Calculated properties

We ran PET-OMat-S (machine-learned potential) on hexagonal intermetallic Ti5Pb3 (No. 193) (ε_[0001] = -1.2%, uniaxial) and found that its energy relative to the unstrained cell is 1.523 meV/atom and its uniaxial stress, positive in tension is -1.942 GPa. When triclinic C10H4Cl5NO2S (No. 2) (uniaxial [001] strain of -3%, laterally clamped) is calculated with BEEF-vdW, the energy relative to the unstrained cell is 1.227 meV/atom and the uniaxial stress, positive in tension is -0.531 GPa.